Computed values

1. Nb2CAs MAX phase (P63/mmc, No. 194), spin-orbit: if heavy: DFT-r2SCAN phonon-limited resistivity at 300 K along the best direction in r2SCAN, with any correction for spin-orbit coupling 14.84 μΩ cm, ratio of the highest to the lowest resistivity by direction in r2SCAN, with any correction for spin-orbit coupling 1.37, phonon-limited resistivity at 77 K by Ziman's formula in r2SCAN, with any correction for spin-orbit coupling 1.84 μΩ cm, rise of the phonon-limited resistivity with temperature at 300 K in r2SCAN, with any correction for spin-orbit coupling 0.411 % per K, Drude lifetime of the electrons at 300 K in r2SCAN, with any correction for spin-orbit coupling 10.3 fs, plasma energy in r2SCAN, with any correction for spin-orbit coupling 5.13 eV
2. LiCaZn12 (Fm-3c, No. 226), spin-orbit: if heavy: DFT-r2SCAN phonon-limited resistivity at 300 K along the best direction in r2SCAN, with any correction for spin-orbit coupling 23.41 μΩ cm, ratio of the highest to the lowest resistivity by direction in r2SCAN, with any correction for spin-orbit coupling 1.00, phonon-limited resistivity at 77 K by Ziman's formula in r2SCAN, with any correction for spin-orbit coupling 4.02 μΩ cm, rise of the phonon-limited resistivity with temperature at 300 K in r2SCAN, with any correction for spin-orbit coupling 0.358 % per K, Drude lifetime of the electrons at 300 K in r2SCAN, with any correction for spin-orbit coupling 16.9 fs, plasma energy in r2SCAN, with any correction for spin-orbit coupling 3.52 eV